crystal & case & functional & remark & result \\
\hline
amorphous HfO$_2$ with 6.7 OH/nm² & reaction O-H* + HfCl4 → O-HfCl3* + HCl at a full inhibitor layer of benzenethiol (bound by PhSH + OH* → C6H5S* + H2O; 4.2 per nm²), supercell area 1.19 nm², p$_{gas}$ = 10 Pa & transition-state theory on ωB97M-V//r2SCAN+rVV10 & not checked against measurements; from a constrained structure, not a true saddle; one patch of a glass that a learned potential made; other bonds change too; with estimated vibrations & log10 of the net rate per site in s⁻¹, ignoring competing reactions (150 °C) -15.1; log10 of the net rate per site in s⁻¹, ignoring competing reactions (250 °C) -12.4; log10 of the net rate per site in s⁻¹, ignoring competing reactions (350 °C) -10.6 \\
bare tungsten(110) & reaction Mo(NtBu)2(NMe2)2 → Mo(NtBu)(NMe2)2* + NtBu* (Mo(NtBu)2(NMe2)2 = bis(tert-butylimido)bis(dimethylamido)molybdenum) at a full inhibitor layer of butylphosphonic acid (bound by BuPO3H2 → PC4H10O3* + ½ H2; 5.4 per nm²), supercell area 1.48 nm², p$_{gas}$ = 10 Pa & transition-state theory on r2SCAN+rVV10 & not checked against measurements; a structure isn't fully relaxed; a surface atom is drawn up, over an unknown barrier; from a constrained structure, not a true saddle; its electronic state is in doubt; the final products' energy is unknown; the inhibitors move aside, over an unknown barrier; the top may be a constrained point on the way into the layer; with estimated vibrations & log10 of the net rate per site in s⁻¹, ignoring competing reactions (150 °C) -130.7; log10 of the net rate per site in s⁻¹, ignoring competing reactions (250 °C) -107.0; log10 of the net rate per site in s⁻¹, ignoring competing reactions (350 °C) -90.8 \\
amorphous SiO$_2$ with 4.1 OH/nm² & reaction O-H* + HfCl4 → O-HfCl3* + HCl at a full inhibitor layer of 1,2,4-triazole (bound by triazole + OH* → C2H2N3* + H2O; 3.4 per nm²), supercell area 1.45 nm², p$_{gas}$ = 10 Pa & transition-state theory on optB88-vdW//r2SCAN+rVV10 & not checked against measurements; one patch of a glass that a learned potential made; the slab has a lower form; with estimated vibrations & log10 of the net rate per site in s⁻¹, ignoring competing reactions (150 °C) -15.2; log10 of the net rate per site in s⁻¹, ignoring competing reactions (250 °C) -9.8; log10 of the net rate per site in s⁻¹, ignoring competing reactions (350 °C) -7.4 \\
non-crystalline Si$_3$N$_4$ with 4.3 surface NH$_2$ and 4.3 surface NH per square nanometer & reaction NH2* + AcOH → OAc* + NH3 (AcOH = acetic acid), supercell area 1.16 nm², p$_{gas}$ = 10 Pa & transition-state theory on HSE06-D3(BJ)//r2SCAN+rVV10 & r2SCAN+rVV10 missed its lab check on sticking probabilities; an unconfirmed saddle; its edge-sharing tetrahedra may be unusually reactive; one patch of a glass that a learned potential made; the slab has a lower form; with estimated vibrations & log10 of the net rate per site in s⁻¹, ignoring competing reactions (150 °C) 0.6; log10 of the net rate per site in s⁻¹, ignoring competing reactions (250 °C) 0.4; log10 of the net rate per site in s⁻¹, ignoring competing reactions (350 °C) 0.2; log10 of the net rate per site in s⁻¹, ignoring competing reactions (450 °C) 0.1 \\
Cu$_2$O(100) model of the Cu native oxide, with 5.6 bridging OH sites per nm² & reaction O-[C4H12NSi]* + MoCl5 → O-MoCl4* + [C4H12NSi]Cl at a full inhibitor layer of bis(dimethylamino)dimethylsilane (bound by SiMe2(NMe2)2 + H* → SiC4H12N* + C2H7N; 1.4 per nm²), supercell area 1.43 nm², p$_{gas}$ = 10 Pa & transition-state theory on rev-vdW-DF2//r2SCAN+rVV10 & not checked against measurements; with estimated vibrations & log10 of the net rate per site in s⁻¹, ignoring competing reactions (250 °C) -5.3; log10 of the net rate per site in s⁻¹, ignoring competing reactions (400 °C) -2.8; log10 of the net rate per site in s⁻¹, ignoring competing reactions (550 °C) -2.2 \\
bare Cu(111) & reaction [C4H10N]* + Ru(EtCp)2 → EtCp* + [C4H10N]Ru(EtCp) (Ru(EtCp)2 = bis(ethylcyclopentadienyl)ruthenium) at a full inhibitor layer of butylamine (bound by BuNH2 → C4H10N* + ½ H2; 6.1 per nm²), 1.48 nm² cell, gas at 10 Pa & transition-state theory on rev-vdW-DF2//r2SCAN+rVV10 & not checked against measurements; a surface atom is drawn up, over an unknown barrier; an inhibitor lifts off the surface, over an unknown barrier; from a constrained structure, not a true saddle; the final products' energy is unknown; with estimated vibrations & log10 of the net rate per site in s⁻¹, ignoring competing reactions (150 °C) -62.3; log10 of the net rate per site in s⁻¹, ignoring competing reactions (250 °C) -50.5; log10 of the net rate per site in s⁻¹, ignoring competing reactions (350 °C) -42.5 \\
TiN(100) (clean surface) & reaction [C6H6N]* + Mo(PhEt)2 → [C6H6N]Mo(PhEt)* + PhEt (Mo(PhEt)2 = bis(ethylbenzene)molybdenum) at a full inhibitor layer of aniline (bound by aniline → C6H6N* + ½ H2; 4.5 per nm²), less one molecule per cell,, supercell area 1.78 nm², p$_{gas}$ = 10 Pa & transition-state theory on optB88-vdW//r2SCAN+rVV10 & not checked against measurements; a structure isn't fully relaxed; no saddle was found; the products lie above the transition state; with estimated vibrations & log10 of the net rate per site in s⁻¹, ignoring competing reactions (150 °C) -11.3; log10 of the net rate per site in s⁻¹, ignoring competing reactions (250 °C) -8.9; log10 of the net rate per site in s⁻¹, ignoring competing reactions (350 °C) -7.2 \\
m-ZrO$_2$($\bar{1}$11) hydroxylated with 4.5 bridging OH nm⁻² & reaction Ru(tmm)(CO)3 → RuC7H6O3* (in which its C bonds to the surface's O; Ru(tmm)(CO)3 = tricarbonyl(trimethylenemethane)ruthenium), supercell area 1.33 nm², p$_{gas}$ = 10 Pa & transition-state theory on ωB97M-V//r2SCAN+rVV10 & r2SCAN+rVV10 missed its lab check on sticking probabilities; the product can fall back, so it assumes a further step that takes 1 s; with estimated vibrations & log10 of the net rate per site in s⁻¹, ignoring competing reactions (150 °C) -8.0; log10 of the net rate per site in s⁻¹, ignoring competing reactions (250 °C) -9.2; log10 of the net rate per site in s⁻¹, ignoring competing reactions (350 °C) -9.9; log10 of the net rate per site in s⁻¹, ignoring competing reactions (450 °C) -10.5 \\
bare ruthenium(0001) & reaction Ru(tmm)(CO)3 → Ru(tmm)(CO)2* + CO* (Ru(tmm)(CO)3 = tricarbonyl(trimethylenemethane)ruthenium) at a full inhibitor layer of 2,2,6,6-tetramethyl-3,5-heptanedione (enol) (bound by Hthd → C11H19O2* + ½ H2; 1.9 per nm²), less one molecule per cell,, supercell area 1.57 nm², p$_{gas}$ = 10 Pa & transition-state theory on rev-vdW-DF2//r2SCAN+rVV10 & not checked against measurements; the inhibitors move aside, over an unknown barrier; with estimated vibrations & log10 of the net rate per site in s⁻¹, ignoring competing reactions (150 °C) 4.2; log10 of the net rate per site in s⁻¹, ignoring competing reactions (250 °C) 4.2; log10 of the net rate per site in s⁻¹, ignoring competing reactions (350 °C) 4.1 \\
amorphous TiO$_2$ with 4.1 OH/nm² & reaction OH* + BuPO3H2 → O2P(OH)Bu* + H2O (BuPO3H2 = butylphosphonic acid), supercell area 1.46 nm², p$_{gas}$ = 10 Pa & transition-state theory on rev-vdW-DF2//r2SCAN+rVV10 & this method missed its lab check on sticking probabilities; an upper limit; no saddle was found; one patch of a glass that a learned potential made; other bonds change too; the path is probably at a poor site; with estimated vibrations & log10 of the net rate per site in s⁻¹, ignoring competing reactions (150 °C) 4.3; log10 of the net rate per site in s⁻¹, ignoring competing reactions (250 °C) 4.3; log10 of the net rate per site in s⁻¹, ignoring competing reactions (350 °C) 4.3; log10 of the net rate per site in s⁻¹, ignoring competing reactions (450 °C) 4.2 \\
amorphous InGaZnO$_4$ with 6.9 OH/nm² & reaction [C4H9S]* + Ru(tmm)(CO)3 → [C4H9S]Ru(tmm)(CO)2* + CO (Ru(tmm)(CO)3 = tricarbonyl(trimethylenemethane)ruthenium) at a full inhibitor layer of butanethiol (bound by BuSH + OH* → C4H9S* + H2O; 5.2 per nm²), supercell area 1.16 nm², p$_{gas}$ = 10 Pa & transition-state theory on r2SCAN+rVV10 & not checked against measurements; a higher saddle may lie on the way; from a constrained structure, not a true saddle; one patch of a glass that a learned potential made; the slab has a lower form; with estimated vibrations & log10 of the net rate per site in s⁻¹, ignoring competing reactions (150 °C) -29.8; log10 of the net rate per site in s⁻¹, ignoring competing reactions (250 °C) -24.3; log10 of the net rate per site in s⁻¹, ignoring competing reactions (350 °C) -20.5 \\
amorphous MoO$_3$ with 4.1 × 10¹⁴ OH/cm² (model of Mo native oxide) & reaction Hf(NMe2)4 → Hf(NMe2)3* + NMe2* (Hf(NMe2)4 = tetrakis(dimethylamido)hafnium) at a full inhibitor layer of butanethiol (bound by BuSH + OH* → C4H9S* + H2O; 4.1 per nm²), less one molecule per cell,, supercell area 1.46 nm², p$_{gas}$ = 10 Pa & transition-state theory on HSE06-D3(BJ)//r2SCAN+rVV10 & not checked against measurements; from a constrained structure, not a true saddle; in the adsorbed product the ligand only bridges to the surface; one patch of a glass that a learned potential made; the product can fall back, so it assumes a further step that takes 1 s; with estimated vibrations & log10 of the net rate per site in s⁻¹, ignoring competing reactions (150 °C) -12.2; log10 of the net rate per site in s⁻¹, ignoring competing reactions (250 °C) -13.0; log10 of the net rate per site in s⁻¹, ignoring competing reactions (350 °C) -13.5 \\
disordered RuO2 layer on Ru(0001), with 3.8 OH per nm² (a model of ruthenium's native oxide) & reaction O-[C3H9Si]* + Ru(EtCp)2 → O-Ru(EtCp)* + [C3H9Si]EtCp (Ru(EtCp)2 = bis(ethylcyclopentadienyl)ruthenium) at a full inhibitor layer of (dimethylamino)trimethylsilane (bound by SiMe3(NMe2) + H* → SiC3H9* + C2H7N; 2.5 per nm²), less one molecule per cell,, 1.57 nm² cell, gas at 10 Pa & transition-state theory on r2SCAN+rVV10 & not checked against measurements; a structure isn't fully relaxed; from a constrained structure, not a true saddle; one patch of a glass that a learned potential made; other bonds change too; the final products' energy is unknown; with estimated vibrations & log10 of the net rate per site in s⁻¹, ignoring competing reactions (150 °C) -36.0; log10 of the net rate per site in s⁻¹, ignoring competing reactions (250 °C) -29.5; log10 of the net rate per site in s⁻¹, ignoring competing reactions (350 °C) -25.0 \\
Si(100)-(2×1) surface with one OH and one H per dimer and all OH groups aligned on one side of the row & reaction O-[C3H9Si]* + MoO2Cl2 → O-MoOCl2(O[C3H9Si])* at a full inhibitor layer of (dimethylamino)trimethylsilane (bound by SiMe3(NMe2) + H* → SiC3H9* + C2H7N; 3.4 per nm²), supercell area 1.18 nm², p$_{gas}$ = 10 Pa & transition-state theory on rev-vdW-DF2//r2SCAN+rVV10 & not checked against measurements; the product can fall back, so it assumes a further step that takes 1 s; with estimated vibrations & log10 of the net rate per site in s⁻¹, ignoring competing reactions (250 °C) -21.7; log10 of the net rate per site in s⁻¹, ignoring competing reactions (400 °C) -18.6; log10 of the net rate per site in s⁻¹, ignoring competing reactions (550 °C) -17.7 \\
amorphous Al$_2$O$_3$ with 7.2 OH/nm² & reaction [C6H6N]* + Mo(C6H6)2 → [C6H6N]Mo(C6H6)* + C6H6 at a full inhibitor layer of aniline (bound by aniline + OH* → C6H6N* + H2O; 4.5 per nm²), supercell area 1.11 nm², p$_{gas}$ = 10 Pa & transition-state theory on optB88-vdW//r2SCAN+rVV10 & not checked against measurements; a higher saddle may lie on the way; a structure isn't fully relaxed; from a constrained structure, not a true saddle; one patch of a glass that a learned potential made; the slab has a lower form; with estimated vibrations & log10 of the net rate per site in s⁻¹, ignoring competing reactions (150 °C) -55.6; log10 of the net rate per site in s⁻¹, ignoring competing reactions (250 °C) -44.8; log10 of the net rate per site in s⁻¹, ignoring competing reactions (350 °C) -37.4 \\
a-WO$_3$ with 4.1 OH/nm² (W native oxide model) & reaction Ru(EtCp)2 → Ru(EtCp)* + EtCp* (Ru(EtCp)2 = bis(ethylcyclopentadienyl)ruthenium), supercell area 1.46 nm², p$_{gas}$ = 10 Pa & transition-state theory on rev-vdW-DF2//r2SCAN+rVV10 & this method missed its lab check on sticking probabilities; a higher saddle may lie on the way; one patch of a glass that a learned potential made; the product can fall back, so it assumes a further step that takes 1 s; the saddle covers only part of the step; with estimated vibrations & log10 of the net rate per site in s⁻¹, ignoring competing reactions (150 °C) -24.8; log10 of the net rate per site in s⁻¹, ignoring competing reactions (250 °C) -22.8; log10 of the net rate per site in s⁻¹, ignoring competing reactions (350 °C) -21.4; log10 of the net rate per site in s⁻¹, ignoring competing reactions (450 °C) -20.4 \\
amorphous Ta2O5 with 4.7 OH per nm² & reaction O-H* + Ru(tmm)(CO)3 → O-Ru(CO)3(tmm·H)* (Ru(tmm)(CO)3 = tricarbonyl(trimethylenemethane)ruthenium) at a full inhibitor layer of acetylacetone (enol) (bound by Hacac + OH* → C5H7O2* + H2O; 3.1 per nm²), less one molecule per cell,, 1.27 nm² cell, gas at 10 Pa & transition-state theory on rev-vdW-DF2//r2SCAN+rVV10 & not checked against measurements; one patch of a glass that a learned potential made; the product can fall back, so it assumes a further step that takes 1 s; the slab has a lower form; with estimated vibrations & log10 of the net rate per site in s⁻¹, ignoring competing reactions (150 °C) -12.0; log10 of the net rate per site in s⁻¹, ignoring competing reactions (250 °C) -12.4; log10 of the net rate per site in s⁻¹, ignoring competing reactions (350 °C) -12.7 \\
bare molybdenum(110) & reaction C2H3O* + H2O → C2H4O + OH* at a full inhibitor layer of acetic acid (bound by AcOH → C2H3O* + O* + ½ H2; 3.9 per nm²), supercell area 1.54 nm², p$_{gas}$ = 10 Pa & transition-state theory on r2SCAN+rVV10 & this method missed its lab check on layers' densities and losses; the loss may only thin the layer & log10 of the net rate per site in s⁻¹, ignoring competing reactions (150 °C) -4.0; log10 of the net rate per site in s⁻¹, ignoring competing reactions (250 °C) -2.8; log10 of the net rate per site in s⁻¹, ignoring competing reactions (350 °C) -2.3; log10 of the net rate per site in s⁻¹, ignoring competing reactions (450 °C) -2.0 \\